Calculated properties

## ordered Ge₀.₅Si₀.₅C (R3m, #160), neutral silicon vacancy, 28-atom cell, from the pure elements
MACE-MPA-0+D3(BJ) (machine-learned potential) results
formation enthalpy: 2.94 eV

## Ir3InAl2 (P4/mmm), Si substituting for In, 1 in 4
HLE17 results
remark: doubtful
D(E) averaged from about 0.4 eV below to about 0.4 eV above E_F: 0.263 states/eV per atom

## (010) Cd₅S₂Se₂Te surface (Cm, #8), 8.6 Å film
PBEsol results
surface energy σ: 0.33 J/m²

## Fe3Al4 (I4/mmm)
LDA+SOC results
total magnetic moment per atom: 0.42 μB per atom